1. hydroxylated α-Al2O3(0001), with 15.3 bridging OH per nm², reaction O-H* + MoCl5 → O-MoCl4* + HCl (first ligand exchange), 1.37 nm² cell: RPBE//r2SCAN+rVV10 (remark: not checked against measurements) precursor-state adsorption energy before reaction (negative = bound) 0.06 eV, reaction energy with both reactants and products at infinite separation -0.37 eV, E(separated products, best site found) − E(separated reactants) -0.39 eV, product-complex energy relative to the separated reactants (products adsorbed, not yet desorbed) -0.29 eV, energy needed to release the adsorbed product into the gas phase -0.08 eV
2. silicon substituted for nickel at the (110) twin boundary in MnP-structured NiSi, substituting on the most open Ni site, one antisite atom per 0.68 nm²: r²SCAN (remark: not checked against measurements) bulk-to-segregation-site energy difference for the solute, substitutional in bulk NiSi as reference (negative = exothermic segregation) -0.44 eV
3. amorphous HfO₂ with 6.7×10¹⁴ OH/cm², reaction O-H* + MoCl5 → O-MoCl4* + HCl at a full inhibitor layer of 3-hexyne (bound by hexyne + H* → C6H11*; 2.5 per nm²), less one molecule per cell,, surface cell area 1.19 nm²: HSE06-D3(BJ)//r2SCAN+rVV10 (remark: not checked against measurements; one patch of a glass that a learned potential made) reaction energy to the fully separated products, referenced to the separated reactants -1.65 eV
4. pseudomorphic Pd film on Ru(0001): RPBE (remark: the same calculation in r2SCAN+rVV10 missed its lab check on wetting) −E_ads per atom for the first monolayer, relative to free atoms (positive = bound) 3.57 eV, energy change per atom on swapping the first monolayer with the substrate's outermost layer 1.01 eV
5. reactant complex of the gas-phase ligand exchange Pt(acac)2 + AlCl3 → Pt(acac)Cl + Al(acac)Cl2, singlet; acac: acetylacetonate: ωB97M-V//ωB97X-D3(BJ) (remark: not checked against measurements) enthalpy at 298 K with respect to the infinitely separated reactants -128.8 kJ mol⁻¹
6. gaseous MoOCl3⁺, cation of: trichlorooxomolybdenum: ωB97M-V//ωB97X-D3(BJ) lowest-energy spin multiplicity 1
7. clean W(110), bis(ethylcyclopentadienyl)ruthenium adsorbed, surface cell area 1.13 nm²: RPBE//r2SCAN+rVV10 (remark: not checked against measurements; crowded by its periodic images; the adsorbed molecule has a nearly broken bond) E_ads of the molecule (negative = bound) -0.86 eV
8. gaseous IrCp(C2H4)2⁺, doublet, cation of: (cyclopentadienyl)bis(ethylene)iridium: ωB97X-D3(BJ) zero point energy (ZPE) 5.337 eV
9. bare CoSi2(111), ending in a Si-Co-Si trilayer, O atom (bonded to N, and to Si of the surface) of intact adsorbed NO, coverage 0.91 per nm²: PBEsol ΔSCF on r2SCAN+rVV10 geometries (remark: not checked against measurements) O 1s BE shift from O with 2 bonded H neighbors in H₂O vapor (WF of the adsorbate-free surface added) -3.35 eV
10. amorphous mixed oxide of indium, gallium and zinc in the atomic proportions 1:1:4, O atom (bonded to 1 In and 2 Ga; 2.89 Å from the defect) at an O vacancy (charge 0; the missing O was bonded to 1 In, 1 Ga and 1 Zn; nearest metals Ga at 1.4 Å, In at 1.8 Å, Zn at 2.5 Å, In at 3.5 Å and In at 3.5 Å): LAK on r2SCAN geometries (remark: such values missed their lab check; a learned potential made the glass) ¹⁷O C_Q 3.76 MHz
11. stack of monoclinic ZrO2(010) between TiN(001) electrodes with 5.5 more O per nm², interface ID: 2: r²SCAN (remark: one small model of the interface; the same calculation in HSE06 failed its lab check on electron barriers) EF − E_VBM of the oxide 2.64 eV
12. Al3Sc in Pm-3m, H trapped at a vacancy of Sc, H next to 4 Al and 1 Sc, including the vacancy's formation, H taken from H2 gas, removed Sc referred to the pure element: r2SCAN+rVV10 on rescaled r2SCAN geometries (remark: not checked against measurements) E_sol (no ZPE) 3.08 eV, energy of solution corrected for zero-point vibrations using r2SCAN frequencies 3.07 eV
13. AlH₂(N(CH₃)₃)* decomposition to AlH₂* and N(CH₃)₃* on the aluminum-terminated (110) surface of Al₃Ti: harmonic transition-state theory on optB88-vdW//rev-vdW-DF2 (remark: the same calculation in rev-vdW-DF2 missed its lab check on barriers) lg(k_fwd/s⁻¹) at 200 °C 7.8, lg(k_fwd/s⁻¹) at 300 °C 8.8, lg(k_fwd/s⁻¹) at 400 °C 9.5, log10 of the site-normalized backward rate constant in s⁻¹ at unit coverages, 300 °C 8.7
14. gas-phase reaction VO(OiPr)3 → V(O)H(OiPr)2 + Me2CO: CCSD(T)//PBE0-D3(BJ) (remark: not checked against measurements) 298 K reaction enthalpy 183.3 kJ mol⁻¹
15. zinc blende Al0.83Sc0.17N with compensating vacancies on 2.08% of the cation sites and compensating vacancies on 2.08% of the N sites, stress-free, one quasi-random Al39Sc8N47 cell: HSE06 on r2SCAN+rVV10 geometries (remark: this method missed its lab check) calculated energy band gap (counting any defect levels) 1.5 eV
16. subsurface interstitial H under the Cu(111) surface, 2.0 H atoms/nm², most stable site 2.15 to 4.3 Å deep: rev-vdW-DF2 h_H above the clean-surface top atomic plane -3.10 Å, H–Cu NN distance 1.84 Å, Bader effective charge of H -0.22 e
17. gaseous ReOF4, name: tetrafluorooxorhenium: ωB97M-V//ωB97X-D3(BJ) cation relaxation energy (E_relaxed − E_neutral geometry) -0.42 eV, E(anion, optimized) − E(anion, neutral geometry) -0.41 eV
18. GaAs(110), with one OH on each top Ga and one H on each top As, etch step *Ga + *OH + HF(g) + H2O(g) → *Ga-F + H2O(g) + H2O(g) (HF turning OH into H2O, with H2O as the proton's relay), 1.35 nm² supercell: transition-state theory on rev-vdW-DF2//r2SCAN+rVV10 (remark: not checked against measurements; the products lie above the transition state; the surface is metastable, as it has a lower form) log10 of the rate constant (s⁻¹) from the adsorbed state at 25 °C 9.2, log10 of the rate constant (s⁻¹) from the adsorbed state at 250 °C 10.4, log10 of the rate constant (s⁻¹) from the adsorbed state at 600 °C 11.1
19. gas-phase reaction MoCp2Cl2 → MoCp2Cl + Cl: ωB97M(2)//PBE0-D3(BJ) (remark: not checked against measurements) ΔHr(T = 298 K) 292.7 kJ mol⁻¹
20. amorphous hydrogenated carbon (a-C:H) containing 36 at.% hydrogen (C₉₆H₅₄ model), one He atom, closest guest–host pair He···H at 1.84 Å, in one cell's bottleneck centred 1.75 Å from the nearest atom of the glass without the guest: rev-vdW-DF2 on r2SCAN+rVV10 geometries (remark: not checked against measurements; the glass is a bond-switching model) permeation barrier (highest point on the lowest-barrier path through the glass, relative to the free gas) 0.26 eV, overall diffusion barrier along the optimal minimum-energy path (MEP) through the glass, referenced to the lowest-energy site 0.32 eV
21. amorphous mixed oxide of indium, gallium and zinc in the atomic proportions 3:1:2, Zn atom (neighbours O at 1.94, 1.96 and 2.00 Å; H at 1.68 Å; nearest metal Zn at 3.06 Å; 1.68 Å from the defect) at an O vacancy holding one H (charge +1; as H on metal; the missing O was bonded to 3 In and 1 Zn; nearest metals Zn at 1.7 Å, In at 2.2 Å, In at 2.5 Å, In at 2.6 Å and In at 3.4 Å): r²SCAN (remark: not checked against measurements; a learned potential made the glass; includes a lasting rearrangement of the glass; without the cell's charged background, about 0.2 eV higher per unit of positive charge; with the core hole its sign may differ) initial-state zinc 1s core-electron binding energy minus its mean value in the film without defects 0.68 eV, Zn 1s binding energy shift in the initial-state approximation, relative to the same atom without the defect 0.57 eV
22. free-standing ZrO₂ slab (parent phase: monoclinic P21/c, orientation: (111), cation layers: 5), uncapped, biaxial strain: -3%: PBEsol on r2SCAN+rVV10 geometries (remark: not checked against measurements) surface energy σ (mean of both faces, relative to the equally strained crystal) 1.2 J/m2, total energy referenced to the zero-strain bulk monoclinic phase (space group P21/c) 399.9 meV per cation, energy of the equally strained parent crystal relative to the unstrained bulk monoclinic (P21/c) phase 57.7 meV per cation, size of the vacuum-level shift from one face to the other 0.00 eV
23. Ga₂O₃ in the amorphous state, O atom (bonded to 3 Ga; 3.68 Å from the defect) at interstitial H (charge -1; as a hydroxyl; nearest metals Ga at 2.4 Å, Ga at 2.5 Å, Ga at 2.5 Å, Ga at 2.6 Å and Ga at 2.7 Å): r²SCAN (remark: such values missed their lab check; a learned potential made the glass; metals trap two of the electrons, and in HSE06 such forms are almost never as stable as charge +1; includes a lasting rearrangement of the glass) ¹⁷O C_Q 3.98 MHz, electric field gradient asymmetry parameter 0.08
24. interstitial H atom located within the sheet of suspended monolayer InSe: HSE06 (remark: not checked against measurements) binding energy of the free neutral atom to the sheet (positive if bound) 0.72 eV
25. tetragonal Hf₀.₅Zr₀.₅O₂ (P42/nmc) whose cation sites are 6.25% Al and 6.25% Y and whose O sites are 3.12% vacant for charge compensation, no applied stress, one SQS realization with cell contents Hf₁₄Zr₁₄Al₂Y₂O₆₂: r2SCAN+rVV10 (remark: the tetragonal cell is distorted, and is tetragonal only on average) ECN of Y 7.0, average bond length of Y 2.316 Å, ECN of O 3.3, average bond length of O 2.119 Å
26. alpha-quartz silica, Si-site Ge, charge 0, atom: Si with 4 O at 1.61 to 1.62 Å, 4.9 Å from the defect: r2SCAN ΔSCF (remark: such values missed their lab check; the frozen core may make Si's shifts 10 to 20% too large) EB(Si 2p) − EB(Si 2p, perfect crystal) 0.03 eV, initial-state Si 2p binding-energy shift with respect to the pristine crystal 0.04 eV, ΔEB(Si 2p) due to final-state effects (vs. the pristine host) -0.01 eV
27. silicon carbide in #186, primary Si recoil, 4H phase, one MD run in a 192-atom cell at 0 K, primary knock-on atom at one of the nonequivalent lattice sites with 4 carbon neighbours, launched with 24.8 eV roughly 3° from [10-10] and 17° from head-on with a bonded atom, its line of flight missing the carbon atom 1.8 Å ahead by 0.5 Å: r2SCAN molecular dynamics PKA displacement magnitude Δr(t = 36.67 fs) 1.59 Å, PKA displacement magnitude Δr(t = 56.3 fs) 1.47 Å, PKA displacement magnitude Δr(t = 81.55 fs) 0.78 Å, PKA displacement magnitude Δr(t = 124.29 fs) 0.33 Å, PKA displacement magnitude Δr(t = 183.89 fs) 0.33 Å, PKA displacement magnitude Δr(t = 275.17 fs) 0.28 Å
28. low-density amorphous InGaZnO₄ (mass density 4.75 g/cm³) containing an H_i defect, 168-atom model no. 5: HISS + transition-state theory with r2SCAN prefactors (remark: a learned potential made the glass; the activation energy is too high, to judge by measurements) Arrhenius activation energy of the defect diffusivity (q = +1, 100–400 °C) 1.58 eV, Arrhenius pre-exponential of the diffusivity as log10(D0 in cm²/s), q = +1, T = 100–400 °C -1.0
29. RuAl(110) / TiN(111) (N-terminated) coincidence interface containing interstitial C, solute coverage 1 atom per 1.64 nm², 13:21 coincidence cell, 11.3° rotation, TiN strained 1.7% and -1.2%: r²SCAN (remark: not checked against measurements; an idealized interface, with no sites tried inside the TiN; the host has moments that may be an artifact) free surface segregation energy, bulk RuAl interstitial site → TiN fracture surface (negative when surface-bound) -0.49 eV
30. HfO₂ in the tetragonal P42/nmc phase with 6.25% silicon substitution on the cation sublattice, 0% biaxial strain relative to the polar phase's (001) plane, lowest-energy orientation for this phase, one Hf₃₀Si₂O₆₄ SQS cell: HSE06 on r2SCAN+rVV10 geometries (remark: not checked against measurements; the tetragonal cell is distorted, and is tetragonal only on average) HOMO energy relative to the polar Pca2_1 film, anion-aligned -0.09 eV, conduction-band offset relative to the polar Pca21 film (anion-aligned) 0.06 eV
31. Al(N(CH₃)₂)(C₂H₅)* on Al-terminated γ-TiAl(110): rev-vdW-DF2 C–N bond length in the adsorbate 1.48 Å
32. amorphous Ga-Zn-O with Ga:Zn = 1:1, O atom (bonded to 1 Ga and 3 Zn; 2.88 Å from the defect) at an O vacancy (charge +2; the missing O was bonded to 1 Ga and 3 Zn; nearest metals Ga at 2.5 Å, Zn at 2.6 Å, Zn at 2.7 Å, Zn at 2.8 Å and Ga at 3.6 Å): HSE06 on r2SCAN geometries (remark: such values missed their lab check; a learned potential made the glass; includes a lasting rearrangement of the glass) ¹⁷O C_Q -1.54 MHz